Calculated properties

rock-salt AlSb in Fm3̄m, #225 was studied in HSE06, where its density of states within about 0.4 eV of the Fermi level equals 0.433 states/eV per atom and its highest zone-centre vibration of the computed cell equals 210.9 cm⁻¹.